First-principles data

BaCaMg2Zn2 (#38), under biaxial strain of +1% in the (100) plane by DFT (PBE) (remark: doubtful) => E_strained − E_unstrained 0.839 meV per atom
3C-SiC, under biaxial strain of +3% in the (111) plane by GFN1-xTB (tight binding) => E_strained − E_unstrained 29.43 meV per atom, average in-plane stress (σxx + σyy)/2 (tensile > 0) 13.26 GPa
SiGe3 (#115), under biaxial strain of -1% in the (001) plane by DFT (PBEsol) => E_strained − E_unstrained 1.953 meV per atom, average in-plane stress (σxx + σyy)/2 (tensile > 0) -1.441 GPa
Sn5Ge7 (#5), under biaxial strain of +3% in the (010) plane by DFT (r2SCAN) => E_strained − E_unstrained 11.12 meV per atom, average in-plane stress (σxx + σyy)/2 (tensile > 0) 2.383 GPa
Si7Ge4Sn3 (#8), +3.6% (010) biaxial strain, out-of-plane dimension fixed by GFN1-xTB (tight binding) => E_strained − E_unstrained 30.98 meV per atom, average in-plane stress (σxx + σyy)/2 (tensile > 0) 5.063 GPa
SrTiO3 (P63/mmc), +1.2% biaxial strain in the (0001) plane by PET-OMAD-S (machine-learned potential) => E_strained − E_unstrained 3.219 meV per atom, average in-plane stress (σxx + σyy)/2 (tensile > 0) 3.487 GPa
TaPbSe2 (#187), uniaxial [11-20] strain of -3% by SevenNet-l3i5 (machine-learned potential) => E_strained − E_unstrained 4.754 meV per atom, σ (uniaxial, tension positive) -2.772 GPa
Ti3Mo3Al4 (Amm2), +1.12% shear strain between [001] and [100] by MACE-MPA-0 (machine-learned potential) => E_strained − E_unstrained 0.572 meV per atom, shear stress 1.030 GPa
KO3Cl (#62), applied [001]–[100] shear of +2.25% by DFT-LDA => E_strained − E_unstrained 0.185 meV per atom, shear stress 0.179 GPa
HfZrO4 (Pc), +2.4% uniaxial strain along [010] by MACE-MPA-0 (machine-learned potential) => E_strained − E_unstrained 5.379 meV per atom, σ (uniaxial, tension positive) 5.886 GPa
wurtzite CdSe, under biaxial strain of +0.8% in the (11-20) plane by bond-order (force field) => E_strained − E_unstrained 0.986 meV per atom, average in-plane stress (σxx + σyy)/2 (tensile > 0) 0.701 GPa
BiSb3Te6, sheet, +1.5% biaxial strain in its plane by DFT (PBEsol) => E_strained − E_unstrained 2.887 meV per atom, average in-plane stress σ2D (+ tensile, − compressive) 1.083 N/m
NbMo3Se8 (#25), -2.25% (001) biaxial strain, out-of-plane dimension fixed by r2SCAN+D3(BJ) => E_strained − E_unstrained 9.879 meV per atom, average in-plane stress (σxx + σyy)/2 (tensile > 0) -3.404 GPa
MgSnS2, sheet, +4% uniaxial strain along a shortest lattice vector, other dimensions held by DFT (PBE) => E_strained − E_unstrained 8.902 meV per atom, uniaxial membrane stress (negative in compression) 2.134 N/m
Be2Cr (#194), under biaxial strain of -1.6% in the (10-10) plane by MACE-MPA-0 (machine-learned potential) => E_strained − E_unstrained 4.931 meV per atom, average in-plane stress (σxx + σyy)/2 (tensile > 0) -5.629 GPa
RuNiAl2 (#123), under biaxial strain of -3% in the (001) plane by PET-OMat-S (machine-learned potential) => E_strained − E_unstrained 21.79 meV per atom, average in-plane stress (σxx + σyy)/2 (tensile > 0) -9.150 GPa
ZnSiN2 (#156), +2% axial strain along [0001] at fixed cross-section by PET-MAD-S 1.6 (machine-learned potential) => E_strained − E_unstrained 5.145 meV per atom, σ (uniaxial, tension positive) 7.603 GPa
CdZnIn4O8 (F-43m), +1.5% uniaxial strain along [001], other dimensions held by MACE-MPA-0 (machine-learned potential) => E_strained − E_unstrained 1.741 meV per atom, σ (uniaxial, tension positive) 2.631 GPa
Al4TeSeS2 (#156), under biaxial strain of +0.5% in the (0001) plane by PBE+D3(BJ) => E_strained − E_unstrained 0.400 meV per atom, average in-plane stress (σxx + σyy)/2 (tensile > 0) 0.560 GPa
V3Cr3Ga2 (#25), applied [001]–[010] shear of +2.25% by PET-OMat-S (machine-learned potential) => E_strained − E_unstrained 1.578 meV per atom, shear stress 1.676 GPa
LiSbO2 (Pmma), +3% biaxial strain in the (001) plane, other dimensions held by DFT (PBE) (remark: doubtful) => E_strained − E_unstrained 12.88 meV per atom
GeSi3 (#160), under biaxial strain of +0.75% in the (0001) plane by DFT-LDA => E_strained − E_unstrained 1.516 meV per atom, average in-plane stress (σxx + σyy)/2 (tensile > 0) 1.595 GPa
Co2Ni2Al3 (#166), +2.4% (0001) biaxial strain, out-of-plane dimension fixed by PET-OMat-S (machine-learned potential) => E_strained − E_unstrained 13.25 meV per atom, average in-plane stress (σxx + σyy)/2 (tensile > 0) 6.697 GPa
Ti4CN3 (#221), uniaxial [110] strain of -0.5% by PET-OMat-S (machine-learned potential) => E_strained − E_unstrained 0.318 meV per atom, σ (uniaxial, tension positive) -2.094 GPa
Ti2NbVO8 (#47), under biaxial strain of -1% in the (100) plane by SevenNet-0 (machine-learned potential) => E_strained − E_unstrained 1.921 meV per atom, average in-plane stress (σxx + σyy)/2 (tensile > 0) -2.758 GPa
SiGe5N8 (#6), under biaxial strain of +1.2% in the (001) plane by CHGNet 0.3.0 (machine-learned potential) => E_strained − E_unstrained 2.323 meV per atom, average in-plane stress (σxx + σyy)/2 (tensile > 0) 2.495 GPa
GeSi2O6 (C2), +1% biaxial strain in the (100) plane by rigid-ion Morse (force field) => E_strained − E_unstrained 0.538 meV per atom, average in-plane stress (σxx + σyy)/2 (tensile > 0) 0.643 GPa
MnP-type NiSi (Pnma), +1.6% biaxial strain in the (001) plane, other dimensions held by PET-OMat-S (machine-learned potential) (remark: doubtful: it relaxed to a cell whose proportions differ from the given one's by over 8%) => E_strained − E_unstrained 7.127 meV per atom, average in-plane stress (σxx + σyy)/2 (tensile > 0) 5.559 GPa
anti-CdI2-type Ti2O, -4.5% (0001) biaxial strain, out-of-plane dimension fixed by PET-OMAD-S (machine-learned potential) => E_strained − E_unstrained 67.87 meV per atom, average in-plane stress (σxx + σyy)/2 (tensile > 0) -22.51 GPa
LaYAl2O6 (#121), uniaxial [100] strain of -0.8% by SevenNet-0+D3(BJ) (machine-learned potential) => E_strained − E_unstrained 0.547 meV per atom, σ (uniaxial, tension positive) -2.105 GPa
Ga6N5P (#8), uniaxial [010] strain of +4.5% by MACE-MPA-0 (machine-learned potential) => E_strained − E_unstrained 13.59 meV per atom, σ (uniaxial, tension positive) 7.200 GPa
Cd7S6Se (#160), under biaxial strain of -0.5% in the (0001) plane by Stillinger-Weber (force field) => E_strained − E_unstrained 0.534 meV per atom, average in-plane stress (σxx + σyy)/2 (tensile > 0) -0.683 GPa